DFT results

r²SCAN+rVV10 gives an inhibitor layer of pinacolborane (bound by HBpin → BC6H12O2* + ½ H2) on bare Cu(111) (1.48 nm² cell) (remark: this method missed its lab check on layers' densities and losses) a reaction energy per added molecule (from 0 to 0.7 per nm²) of -0.49 eV, a reaction energy per added molecule (from 0.7 to 1.3 per nm²) of -0.57 eV, a reaction energy per added molecule (from 1.3 to 2 per nm²) of -0.52 eV, a reaction energy per added molecule (from 2 to 2.7 per nm²) of -0.51 eV and a reaction energy per added molecule (from 2.7 to 3.4 per nm²) of 2.98 eV.

optB88-vdW on rev-vdW-DF2 geometries gives an ordered monolayer of the silanetriol C4H12O3Si (O-H* + R-Si(OH)3 → O-Si(OH)2R* + H2O, R = butyl) on (0001) plane of low quartz (α-SiO2) with a silanol number of 9.7 OH/nm² (all geminal) (remark: not checked against measurements; the silanes aren't cross-linked; a small difference, which magnifies errors; at one density or more, includes a rearrangement of the surface) a reaction energy per added molecule (on going from 3.25 to 4.87 per nm², negative if favourable) of -1.1 eV.

BEEF-vdW on rev-vdW-DF2 geometries predicts that an ordered monolayer of the thiol C11H24OS (R-SH → RS* + H*, R = 11-hydroxyundecyl, H* on a surface anion) on unmodified WO3(001) in the monoclinic phase (remark: not checked against measurements; a small difference, which magnifies errors; at one density or more, protons moved, so the layer isn't quite the equation's product) has a reaction energy per added molecule (on going from 1.84 to 3.69 per nm², negative if favourable) of -1.4 eV.

BEEF-vdW on rev-vdW-DF2 geometries predicts that an ordered monolayer of the thiol C4H10S (R-SH → RS* + H*, R = butyl, H* on a surface anion) on bare monoclinic HfO2(-111) (remark: not checked against measurements; a small difference, which magnifies errors; at one density or more, protons moved, so the layer isn't quite the equation's product) has a reaction energy per added molecule (on going from 2.29 to 4.58 per nm², negative if favourable) of -0.6 eV.

BEEF-vdW on rev-vdW-DF2 geometries predicts that an ordered monolayer of the phosphonic acid C12H24F3O3P (R-PO(OH)2 → RPO3H* + H*, R = 12,12,12-trifluorododecyl, H* on a surface anion) on clean α-Al2O3(0001) surface (remark: not checked against measurements; a small difference, which magnifies errors; at one density or more, protons moved, so the layer isn't quite the equation's product; at one density or more, includes a rearrangement of the surface) has a reaction energy per added molecule (on going from 2.56 to 3.41 per nm², negative if favourable) of -2.2 eV.

r²SCAN+rVV10 gives an inhibitor layer of trimethoxy(phenyl)silane (bound by SiPh(OMe)3 → SiC9H13O3* + ½ H2) on bare (110) face of tungsten (A = 1.48 nm² per cell) (remark: this method missed its lab check on layers' densities and losses) a reaction energy per added molecule (from 0 to 0.7 per nm²) of -3.84 eV.

RPBE//r²SCAN+rVV10 gives an inhibitor layer of thiophene (bound by thiophene → C4H4S*) on bare (0001) face of ruthenium (A = 1.57 nm² per cell) (remark: r2SCAN+rVV10 missed its lab check on layers' densities and losses; a denser layer of further products may form) a reaction energy per added molecule (from 1.9 to 2.5 per nm²) of -0.18 eV.

BEEF-vdW on rev-vdW-DF2 geometries gives an ordered monolayer of the alcohol C18H38O (R-OH → RO* + ½ H2, R = octadecyl) on bare Mo(110) (remark: not checked against measurements; a small difference, which magnifies errors) a reaction energy per added molecule (on going from 3.58 to 4.09 per nm², negative if favourable) of -2.5 eV and a reaction energy per added molecule (on going from 4.09 to 4.77 per nm², negative if favourable) of -2.2 eV.